Crystal, Symmetry, System, Functional, Remark, ΔH_f (E_F = E_VBM + E_g/2) [eV]
In2TeSe4, I4/m, "arsenic on the tellurium site, defect formation energy minimized over growth conditions", r²SCAN+rVV10 with HSE06 band edges, -, 1.05
LuTaO4, I41/a, "nitrogen on the oxygen site, defect formation energy minimized over growth conditions", r²SCAN with HSE06 band edges, further charges may be stable, 1.28
BiI3, P-31m, "lithium in an interstitial position, chemical potential limit: equilibrium with host decomposition phases", r²SCAN+rVV10 with HSE06 band edges, further charges may be stable, -0.05
GeSeS, P21/c, "nitrogen on the selenium site, defect formation energy minimized over growth conditions", r²SCAN+rVV10 with HSE06 band edges, -, 3.15